W2GaC in R-3m by DFT (PBEsol) (remark: without LO-TO splitting) -> highest zone-center phonon frequency 696 cm-1
La3Sb2Te in P-3m1 by MACE-MPA-0 (machine-learned potential) (remark: without LO-TO splitting) -> highest zone-center phonon frequency 133 cm-1
BaIn4As2 in C2/m by PET-OMAD-S (machine-learned potential) (remark: without LO-TO splitting) -> highest zone-center phonon frequency 173 cm-1
ZnAlPSe in R3m, no. 160 by DFT (PBEsol) (remark: without LO-TO splitting) -> highest zone-center phonon frequency 434 cm-1
MnPd5Si in P4/mmm, no. 123 by DFT (PBEsol) (remark: without LO-TO splitting) -> highest zone-center phonon frequency 367 cm-1
inverse perovskite La3InN, +4.5% biaxial strain parallel to (001), zero out-of-plane strain by DFT (PBEsol) (remark: without LO-TO splitting) -> highest zone-center phonon frequency 306 cm-1
CrMo2Si2C5 in P3m1, no. 156 by SevenNet-l3i5 (machine-learned potential) (remark: doubtful: it relaxed to a cell whose proportions differ from the given one's by over 8%; without LO-TO splitting) -> highest zone-center phonon frequency 913 cm-1
Cd2Pb2Sb3P in C2, no. 5 by PET-MAD-S 1.6 (machine-learned potential) (remark: without LO-TO splitting) -> highest zone-center phonon frequency 272 cm-1
C12H14N4O6Hg in P-1, no. 2 by rVV10 (remark: without LO-TO splitting) -> highest zone-center phonon frequency 3372 cm-1
Cd2Zn2S3Se in R3m by Stillinger-Weber (force field) (remark: without LO-TO splitting) -> highest zone-center phonon frequency 431 cm-1
FePd2Ni6 in C2/m, no. 12 by EAM (force field) (remark: without LO-TO splitting) -> highest zone-center phonon frequency 262 cm-1
Ta2Hf5 in C2/m by SevenNet-0 (machine-learned potential) (remark: without LO-TO splitting) -> highest zone-center phonon frequency 104 cm-1